Simulation summary

A Zr atom (bonded to 6 O at 2.03 to 2.22 Å; 3.3 Å from the defect's centre; 3.7 Å into the amorphous ZrO2 from the interface) at an O vacancy (charge -2; 4.2 Å into the amorphous ZrO2 from the interface) in a stack of a-ZrO₂/a-Al₂O₃ stack was studied in HSE06 ΔSCF (remark: atoms' shifts narrowly missed their lab check; one small model of the interface), where its Zr 3d core-level shift with respect to the mean binding energy in the interior of a-ZrO₂ without the defect equals -2.04 eV.
A Zr atom (bonded to 1 H at 2.00 Å and 6 O at 2.05 to 2.21 Å; bonded to the added H; 1.6 Å into the orthorhombic Hf0.5Zr0.5O2 from the interface) at an O vacancy with added H (charge +1; 0.8 Å into the orthorhombic Hf0.5Zr0.5O2 from the interface) in a stack of orthorhombic-phase (100) Hf₀.₅Zr₀.₅O₂ on top of a-SiO₂ was studied in r2SCAN ΔSCF on HSE06 geometries (remark: atoms' shifts narrowly missed their lab check; one small model of the interface; the alloy is an ordered stand-in), where its XPS binding-energy shift of Zr 3d from the same atom's defect-free value equals 0.54 eV.